First-principles data

Calculations on a surface Ru atom (bonded to 9 Ru, and to C and Zr of the adsorbate; 0.2 Å above the adsorbate-free surface's top heavy atom) beside intact adsorbed ZrCp(NMe2)3 on adsorbate-free Ru (0001) facet (coverage 0.99 × 10¹⁴ cm⁻²) with PBEsol ΔSCF on r²SCAN+rVV10 geometries (remark: its lab check passed, but had no case like this; partly dissociated, with a bond stretched by over 18%) yield a binding energy of the Ru 3d5/2 photoemission line (zero at the Fermi level, calibrated using one measured line) of 279.71 eV and a ruthenium 3d5/2 core-electron binding energy shift (ΔCEBE) from the same level in the substrate of -0.29 eV.

Calculations on a Ti vacancy in a stack of amorphous HfO2 between TiN(001) electrodes with 5.2 more O per nm² (in the electrode, 4.3 Å from interface 1, coordinated by 6 N, 8.6×10¹³ cm⁻²) with r²SCAN (remark: one site in one model) yield a minimum N-N distance across the vacant site of 3.07 angstrom.

With optB88-vdW//rev-vdW-DF2, we obtain for the reaction AlI3* → AlI2* + I* on Al-terminated γ-TiAl(110) precovered with 4.4 N(CH3)2 per nm² (surface cell area 1.37 nm²) (remark: the same calculation in rev-vdW-DF2 missed its lab check on clean surfaces' barriers; the saddle has no imaginary mode on a rigid slab; the layer rearranges into a higher form than its reference, and a lower one may exist; the clean surface's value is doubtful; it binds differently on the clean surface) a transition-state energy relative to that on the clean surface, both referenced to the gas phase of 2.43 eV.

Calculations on SiH3N(CH3)2 adsorbed on the CH2CHCH2-precovered Si-terminated NiSi2(111) surface (5.2 CH2CHCH2/nm²) (surface cell area 1.15 nm²) with optB88-vdW//rev-vdW-DF2 (remark: the same calculation in rev-vdW-DF2 missed its lab check on clean surfaces; the surface itself rearranges; the layer has a lower arrangement that the search missed; the search may have missed a lower arrangement of the layer) yield a surface binding energy of the adsorbate, Eb (negative if bound) of -0.69 eV.

With HSE06 on r²SCAN+rVV10 geometries, we obtain for zb-AlN:Sr,Ge with Sr on 4.17% and Ge on 4.17% of cation sites (cell and ions relaxed to zero stress, single Al44Sr2Ge2N48 SQS cell) (remark: this method missed its lab check) a calculated band gap (counting any defect levels) of 3.0 eV.

With PBEsol, we obtain for the band of the O-H stretch of weakly hydrogen-bonded OH bonded to Si (2 modes per cell) at the reacting site after the step O-MoCl4* + SiH4 → O-MoHCl3* + SiH3Cl (earlier: MoCl5 binds at O-H and loses Cl as HCl) on hydroxylated (101) face of α-cristobalite SiO2 with 4.9 OH nm⁻² present as single silanols (cell area 1.6 nm²) (remark: not checked against measurements; the product may have lower forms) an IR intensity per cell with the field normal to the surface of 240 km/mol.

With RPBE, we obtain for Pd at the coincidence interface of Ru(0001) with β-Si3N4(0001) (one solute per 1.58 nm² of interface, lattice-matched at 25:3 surface cells with a 30° twist, mismatch strain of 2.6% and 2.6% taken up by Si3N4) (remark: the same calculation in r2SCAN missed its lab check; an idealized interface, with no sites tried inside the Si3N4; the fracture surfaces are metastable) a Rice-Wang embrittlement energy per solute atom, signed negative for embrittlers and positive for cohesion enhancers, solute ending up on the Ru fracture surface of -0.07 eV.

With PBEsol, we obtain for the band of the symmetric Ru-C stretch of CH bonded to two C and Ru (one mode per cell) at the reacting site after the step O-H* + RuCp2 → O-Ru(C5H5)* + CpH on hydroxylated α-Al2O3(0001), with 15.3 bridging OH per nm² (1.4 nm² cell) (remark: the product may have lower forms) a mean bond distance of the stretching bonds of 2.100 angstrom.